CsSnBi [C2221]
functional: r²SCAN
K_0: 12 GPa

zirconium diiodide [#194]
functional: r²SCAN
K_0: 20 GPa

Co2Ni5Si14 [#12]
functional: r²SCAN
K_0: 181 GPa

Zr3TaNi2 [#227]
functional: r²SCAN
K_0: 141 GPa

Nb2SnB [P63/mmc]
functional: PBEsol
K_0: 167 GPa

MgAs2O6 [#162]
functional: r²SCAN
K_0: 152 GPa

Zr5Mo [#12]
functional: r²SCAN
K_0: 103 GPa

Tl2Hg3S4 [C2/c]
functional: r²SCAN+rVV10
K_0: 28 GPa

GdYH2O2 [#115]
functional: r²SCAN
K_0: 130 GPa

IrSb [#194]
functional: r²SCAN
K_0: 178 GPa

ThPt15In2Sn2 [#123]
functional: r²SCAN
K_0: 211 GPa

TlSbO2 [#57]
functional: r²SCAN
K_0: 19 GPa

NiPdP4 [#2]
functional: r²SCAN+rVV10
K_0: 124 GPa

Zn3Si2O7 [#20]
functional: r²SCAN
K_0: 103 GPa

HgPtO2 [#12]
functional: r²SCAN+rVV10
K_0: 88 GPa

ZnAl [#194]
functional: r²SCAN
K_0: 89 GPa

Cs2HgSnTe4 [#70]
functional: r²SCAN+rVV10
K_0: 13 GPa

NaAgTiSe3 [#162]
functional: r²SCAN+rVV10
K_0: 45 GPa

LuHf3Be4Ge4 [#187]
functional: PBEsol
K_0: 134 GPa

Ba2IrH5 [#129]
functional: r²SCAN
K_0: 39 GPa

ZnGeSe3 [#20]
functional: r²SCAN+rVV10
K_0: 38 GPa

chalcopyrite lithium gallium telluride
functional: r²SCAN+rVV10
K_0: 32 GPa

B6Sb [#166]
functional: r²SCAN+rVV10
K_0: 170 GPa

BaZn2O3 [#71]
functional: r²SCAN
K_0: 128 GPa

TiNiGe [#62]
functional: r²SCAN
K_0: 172 GPa

Sc2CBr [#166]
functional: r²SCAN
K_0: 87 GPa

Sr4TiTa3O12 [#229]
functional: r²SCAN
K_0: 193 GPa

Ni3Ga4 [Ia-3d]
functional: r²SCAN
K_0: 155 GPa

K2LiAsO4 [#19]
functional: PBEsol
K_0: 32 GPa

rhodonite (manganese metasilicate) [#2]
functional: r²SCAN+U
K_0: 102 GPa
experiment: MnSiO3 (clinopyroxene P21/c): bulk modulus 102 GPa

SrPt4P6 [#15]
functional: r²SCAN
K_0: 154 GPa

ZnAl2SiN4 [#111]
functional: r²SCAN
K_0: 217 GPa